First-principles data

Zn₅Ta₃Ba [P6mm, no. 183] by r2SCAN (remark: the magnetic order is undecided) -> net moment 0.0 μB per atom
InBS₃ [R32, no. 155] by r2SCAN+rVV10 -> net moment 0.0 μB per atom
cobalt(II) orthoborate kotoite by r2SCAN+U (remark: the magnetic order is undecided) -> net moment 0.3 μB per atom
TiMnFeAl [F-43m] by r2SCAN -> net moment 0.5 μB per atom
AcFrPo₂ [P6₃/mmc, no. 194] by r2SCAN+rVV10 -> net moment 0.0 μB per atom
Fe₂Na₂F₇ [Imma, no. 74] by r2SCAN+U -> net moment 0.1 μB per atom [experiment: Fe2Na2F7 (phase not stated): saturation moment per atom = 0.0682 μB (spontaneous moment, extrapolated to 0 K, magnetisation)]
Pd₆FeNa [Fm3̄m, no. 225] by r2SCAN -> net moment 0.6 μB per atom
ZnPd₂Mn [Pmma, no. 51] by r2SCAN -> net moment 0.0 μB per atom